When a (100)-oriented Li3TaO4 surface in I-43m is calculated with r²SCAN, the VBM depth below vacuum is 6.16 eV.
We ran r²SCAN on a (010)-oriented ZnGeN2 surface in Pmc2_1 and found that its VBM depth below vacuum is 5.31 eV.
When the (0001) surface of CsNi2SiAsO7 in R-3 is calculated with r2SCAN+U+rVV10, the VBM depth below vacuum is 4.16 eV.
We ran r²SCAN on a (0001)-oriented Ti2Os3Ge surface in P-3m1 and found that its VBM depth below vacuum is 4.70 eV.
When a (100)-oriented BaSi2O2N2 surface in Pbcn is calculated with r²SCAN, the VBM depth below vacuum is 2.38 eV.
We ran r2SCAN+rVV10 on the (001) surface of UO2(SO4) in C2/m and found that its VBM depth below vacuum is 8.88 eV.
We ran r²SCAN on a (100)-oriented Cs2BeTi3O8 surface in P2_1 and found that its VBM depth below vacuum is 4.67 eV.
We ran r²SCAN on a (01-16)-oriented CuAl2TaN4 surface in P-3m1 and found that its VBM depth below vacuum is 4.66 eV.
We ran r2SCAN+rVV10 on the (010) surface of ZnInSnN3 in Cc and found that its VBM depth below vacuum is 5.36 eV.
When a (0001)-oriented DyGeSe3 surface in R-3 is calculated with r2SCAN+rVV10 (remark: 4f levels left out), the VBM depth below vacuum is 6.53 eV.
When the (111) surface of CaRuO4 in Pbcn is calculated with r2SCAN+rVV10, the VBM depth below vacuum is 5.88 eV.
When a (11-2)-oriented La2InAlO6 surface in P2_1/c is calculated with r²SCAN, the VBM depth below vacuum is 6.11 eV.